Calculated properties

1. hexagonal TmPdSn [P6̄2m, hexagonal]: r2SCAN meta-GGA one-dimensional r.m.s. amplitude of vibration of thulium atoms at 298 K 0.085 angstrom, one-dimensional r.m.s. amplitude of vibration of palladium atoms at 298 K 0.089 angstrom, one-dimensional r.m.s. amplitude of vibration of tin atoms at 298 K 0.079 angstrom
2. tetragonal ThNi₂B₂C [I4/mmm, tetragonal]: PBEsol with spin–orbit coupling bulk resistivity at room temperature 23.0 μΩ-cm
3. monoclinic HfO₂, oxygen 1s core state, reference: IrO2, in space group 136: r2SCAN meta-GGA binding energy E_B (E_VBM = 0) 528.14 eV, binding energy shift ΔE_B -1.86 eV, initial-state shift -3.56 eV, screening correction to the initial-state core-level shift 1.70 eV
4. ScPtAl [Pnma]: r2SCAN meta-GGA one-dimensional r.m.s. amplitude of vibration of scandium atoms at 298 K 0.085 angstrom, one-dimensional r.m.s. amplitude of vibration of platinum atoms at 298 K 0.080 angstrom, one-dimensional r.m.s. amplitude of vibration of aluminum atoms at 298 K 0.085 angstrom
5. hexagonal CuAuAl₂O₄ [P6̄m2, hexagonal], at 300 K: r2SCAN meta-GGA lattice thermal conductivity κ_L in the a direction 39 W/(m·K), lattice thermal conductivity along [010] 39 W/(m·K), c-axis phonon thermal conductivity k_ph 26 W/(m·K)
6. half-Heusler TiIrAs [F-43m], holes: HSE06 with spin–orbit coupling max. power factor/τ (Seebeck magnitude ≥ 100 μV/K, T = 300 K) 8.3 ×10¹⁰ W/(m K² s)
7. orthorhombic Ge₂S₃ [Pnma, orthorhombic], at 600 K: r2SCAN+rVV10 frequency at 50% cumulative lattice thermal conductivity 60 cm^-1, frequency at 90% cumulative lattice thermal conductivity 148 cm^-1
8. orthorhombic CaLaAl₃O₇ [Cmm2, orthorhombic], at 300 K: r2SCAN meta-GGA phonon thermal conductivity in the a direction inside one 100 nm grain 1.9 W/(m·K), intragrain lattice thermal conductivity along b for a grain size of 100 nm 2.2 W/(m·K), c-axis κ_ph within one 100 nm crystallite 1.6 W/(m·K)
9. AuBrF6 [P21]: r2SCAN and r2SCAN+rVV10 highest polar LO phonon frequency 659 cm^-1
10. LiScSiO4 [Pnma]: r2SCAN meta-GGA mean Li on-site force constant 44 N/m, mean Sc on-site force constant 268 N/m, mean Si on-site force constant 738 N/m, mean O on-site force constant 288 N/m
11. monoclinic CuAu₂InO₆ [C2/c, monoclinic], holes: HSE06 with spin–orbit coupling Seebeck coefficient α for a doping density of 1e+18/cm³ at room temperature 734 uV/K, Seebeck coefficient α for a doping density of 1e+19/cm³ at room temperature 536 uV/K, Seebeck coefficient α for a doping density of 1e+20/cm³ at room temperature 338 uV/K, Seebeck coefficient α for a doping density of 1e+21/cm³ at room temperature 146 uV/K
12. CaF2 [Fm-3m], electrons: HSE06 with spin–orbit coupling Seebeck coefficient α for a doping density of 1e+18/cm³ at 900 K -560 uV/K, Seebeck coefficient α for a doping density of 1e+19/cm³ at 900 K -363 uV/K, Seebeck coefficient α for a doping density of 1e+20/cm³ at 900 K -177 uV/K